Calculated properties

We ran r2SCAN+D3(BJ) on COS (space group R3m) and found that its volume is 20.8 Å3/atom.